* Ir(111) (clean surface), surface Ir atom (bonded to 9 Ir, and to Cl and Mo of the adsorbate; 0.1 Å above the adsorbate-free surface's top heavy atom) beside intact adsorbed MoO2Cl2, surface coverage 0.98 nm⁻²: PBEsol ΔSCF on r2SCAN+rVV10 geometries (remark: its lab check passed, but had no case like this; partly dissociated, with a bond stretched by over 18%; at best metastable, as a reacted form is lower) iridium 4f7/2 electron binding energy below the Fermi level after calibration against a single experimental peak 60.54 eV, ΔE$_B$(Ir 4f7/2) relative to the substrate line -0.26 eV